DFT results

Compound; Symmetry; System; Method; Remark; Result
geversite (PtSb2); -; -; PBEsol; -; electronic DOS in a window of about ±0.4 eV centered on the Fermi energy 0.175 states/eV per atom
fluorite-type CoSi2; Fm-3m; Cu-for-Co substitution (Cu_Co), substituted fraction x = 1/8; r2SCAN; -; electronic DOS in a window of about ±0.4 eV centered on the Fermi energy 0.259 states/eV per atom
trigonal ordered Sn0.5Ge0.5; P3m1; -; r2SCAN; doubtful; electronic DOS in a window of about ±0.4 eV centered on the Fermi energy 0.045 states/eV per atom
tetragonal cobalt hafnium silicide (Co2HfSi2); I4/mmm; As-for-Si substitution (As_Si), substituted fraction x = 1/10; PBEsol; -; electronic DOS in a window of about ±0.4 eV centered on the Fermi energy 0.565 states/eV per atom
TiWTeSe3; -; two-dimensional structure; WC; -; "electronic DOS in a window of about ±0.4 eV centered on the Fermi energy 0.588 states/eV per atom; mixing enthalpy ΔH_mix with respect to WTiTe4 and WTiSe4 in the same 2D structure -4.709 meV per atom"
cubic Laves phase Mo2Hf; -; neutral Mo on the Hf site (Mo_Hf), supercell of 24 atoms; PBE; -; electronic DOS in a window of about ±0.4 eV centered on the Fermi energy 0.624 states/eV per atom
monoclinic iridium platinum nickel silicide (IrPtNi2Si4); Pm; Al-for-Ni substitution (Al_Ni) (site 2 of 2), substituted fraction x = 1/8; r2SCAN; -; electronic DOS in a window of about ±0.4 eV centered on the Fermi energy 0.284 states/eV per atom
monoclinic WGeSi; C2/m; Al-for-Si substitution (Al_Si), substituted fraction x = 1/12; PBE; -; electronic DOS in a window of about ±0.4 eV centered on the Fermi energy 0.204 states/eV per atom
cubic NiMg intermetallic; Pm-3m; Au-for-Ni substitution (Au_Ni), substituted fraction x = 1/16; RPBE; -; electronic DOS in a window of about ±0.4 eV centered on the Fermi energy 0.493 states/eV per atom
Pd5TlAs; P4/mmm; neutral Tl vacancy, 28-atom cell; r2SCAN; -; electronic DOS in a window of about ±0.4 eV centered on the Fermi energy 0.307 states/eV per atom
tetragonal ordered Sr2Mo0.5W0.5CrO6; I4/mmm; -; LDA; not the ground state; "electronic DOS in a window of about ±0.4 eV centered on the Fermi energy 0.328 states/eV per atom; electron spin polarization in an energy window around E_F 28.12 %; largest single-site spin moment (m_max) 2.083 Bohr magnetons"
PtCuAl4; R-3m; neutral Pt-on-Al antisite (10-fold site), 24-atom cell; optB88-vdW; -; electronic DOS in a window of about ±0.4 eV centered on the Fermi energy 0.355 states/eV per atom
cubic potassium osmium bromide (K2OsBr6); Fm-3m; Cl-for-Br substitution (Cl_Br), substituted fraction x = 1/24; SCAN; -; "electronic DOS in a window of about ±0.4 eV centered on the Fermi energy 0.251 states/eV per atom; electron spin polarization in an energy window around E_F -83.10 %; cell spin magnetic moment 7.983 Bohr magnetons; largest single-site spin moment (m_max) 1.527 Bohr magnetons"
rhombohedral tantalum niobium carbide (Ta6NbC7); R-3m; Si-for-C substitution (Si_C) (site 4 of 4), 4.76% Si doping; r2SCAN; -; electronic DOS in a window of about ±0.4 eV centered on the Fermi energy 0.318 states/eV per atom
monoclinic ordered TiSi0.5Ge0.5; C2/m; As-for-Si substitution (As_Si), 25% As doping; r2SCAN; -; electronic DOS in a window of about ±0.4 eV centered on the Fermi energy 0.523 states/eV per atom
trigonal hafnium niobium aluminum carbide (HfNb3Al2C2); P3m1; Ga-for-Al substitution (Ga_Al) (next to 6 Al, 3 Hf and 3 Nb), 12.5% Ga doping; BLYP; -; electronic DOS in a window of about ±0.4 eV centered on the Fermi energy 0.365 states/eV per atom